Compound & Symmetry & Case & Functional & Remark & Result \\
\hline
Sn3SiO8 & Immm & neutral Sn vacancy (site 1 of 2), 36-atom cell & DFT-r2SCAN & - & total spin moment per cell 4 μ_B; maximum atom-resolved spin moment 0.596 μ_B \\
InGa₇Te₂Se₆ & P1 & Vac_{Ga}× (site 1 of 7), 32 atoms per supercell & rVV10 & doubtful & total spin moment per cell 0.464 μ_B; maximum atom-resolved spin moment 0.036 μ_B \\
chalcopyrite cadmium silicon arsenide & - & Sn_{Cd}, substituted fraction x = 1/8 & DFT (LDA) & doubtful & total spin moment per cell 0.000 μ_B \\
Cd₅HgS₃Se₃ & P3m1 & Mn_{Cd} (site 1 of 5), substituted fraction x = 1/15 & r2SCAN+rVV10 & - & total spin moment per cell 5 μ_B; maximum atom-resolved spin moment 4.407 μ_B \\
Sc₃CrS₆ & R3̄ & Br_{S}, doped with 4.17% bromine & DFT-r2SCAN & - & total spin moment per cell 13 μ_B; maximum atom-resolved spin moment 3.228 μ_B \\
HfSn3O8 & Cm & In substituting for Sn (site 1 of 3), 1 in 9 & DFT-r2SCAN & - & total spin moment per cell 1 μ_B; maximum atom-resolved spin moment 0.539 μ_B \\
BaCo3NiO8 & R-3m & Ir substituting for Ni, 1 in 4 & EV93 & - & total spin moment per cell 5.005 μ_B; maximum atom-resolved spin moment 0.714 μ_B \\
Y₃CuSiS₇ & P6₃ & As_{S} (site 2 of 3), substituted fraction x = 1/14 & r2SCAN+rVV10 & - & total spin moment per cell 1 μ_B; maximum atom-resolved spin moment 0.254 μ_B \\
B3 magnesium telluride & - & Ge_{Te}, substituted fraction x = 1/16 & WC & - & total spin moment per cell 2 μ_B; maximum atom-resolved spin moment 1.020 μ_B \\
tetragonal strontium hafnate & - & Y_{Hf}, substituted fraction x = 1/6 & DFT-PBEsol & - & total spin moment per cell 1 μ_B \\
BaCu₃O₄ & Cmmm & W_{Cu} (site 1 of 2), substituted fraction x = 1/12 & r2SCAN+rVV10 & - & total spin moment per cell 3.078 μ_B; maximum atom-resolved spin moment 0.534 μ_B \\
MgZnHfO₄ & Imma & Zn_{Hf}×, 28 atoms per supercell & DFT-PBEsol & - & total spin moment per cell 2 μ_B; maximum atom-resolved spin moment 0.250 μ_B \\
rock-salt strontium oxide & Fm3̄m & vanadium replacing strontium, substituted fraction x = 1/16 & PBEsol+U & - & total spin moment per cell 3 μ_B; maximum atom-resolved spin moment 2.389 μ_B \\
BaSr₂MoN₄ & Pmn2₁ & O_{N} (site 1 of 3), substituted fraction x = 1/16 & DFT-r2SCAN & - & total spin moment per cell 1 μ_B; maximum atom-resolved spin moment 0.277 μ_B \\
kesterite Cu2ZnGeS4 & I-4 & Cd substituting for Ge, 1 in 4 & DFT-PBEsol & doubtful: the moment doesn't fit the electron count, so bands are partly filled on this k-mesh & total spin moment per cell 0.516 μ_B; maximum atom-resolved spin moment 0.034 μ_B \\
SrLaAgSSe₂ & Cmcm & As_{Se}, substituted fraction x = 1/12 & DFT-r2SCAN & doubtful & total spin moment per cell 0.333 μ_B; maximum atom-resolved spin moment 0.123 μ_B \\
HgZn₇Se₈ & Pm & P_{Se} (site 3 of 8), substituted fraction x = 1/16 & DFT-r2SCAN & doubtful & total spin moment per cell 0.429 μ_B; maximum atom-resolved spin moment 0.095 μ_B \\
Ga₃AlP₃Sb & P3m1 & Zn_{Al} (next to 3 P and 1 Sb), substituted fraction x = 1/6 & DFT-r2SCAN & doubtful & total spin moment per cell 0.250 μ_B; maximum atom-resolved spin moment 0.034 μ_B \\
Sn₄PtS₁₀ & P3̄m1 & Sb_{S} (site 3 of 5), substituted fraction x = 1/30 & r2SCAN+rVV10 & doubtful: the moment doesn't fit the electron count, so bands are partly filled on this k-mesh & total spin moment per cell 0.750 μ_B; maximum atom-resolved spin moment 0.213 μ_B \\
MgCdZnSe₃ & P3m1 & Vac_{Zn}×, 54 atoms per supercell & DFT-PBEsol & doubtful & total spin moment per cell 0.500 μ_B; maximum atom-resolved spin moment 0.061 μ_B \\
stannite-type Cu₂HgGeS₄ & - & Co_{Hg}, substituted fraction x = 1/4 & DFT-PBEsol & - & total spin moment per cell 2.994 μ_B; maximum atom-resolved spin moment 1.986 μ_B \\
GeSH₂ & Cm & S_{Ge}×, 36 atoms per supercell & rVV10 & doubtful: it relaxed to a cell whose proportions differ from the given one's by over 8% & total spin moment per cell 2 μ_B; maximum atom-resolved spin moment 0.478 μ_B \\
USiS & P4/nmm & Ta_{U}, substituted fraction x = 1/8 & HISS & - & total spin moment per cell 14.75 μ_B; maximum atom-resolved spin moment 1.911 μ_B \\
RbKAlF₅ & Pmmm & Vac_{Al}×, 32 atoms per supercell & DFT-PBEsol & - & total spin moment per cell 3 μ_B; maximum atom-resolved spin moment 0.487 μ_B \\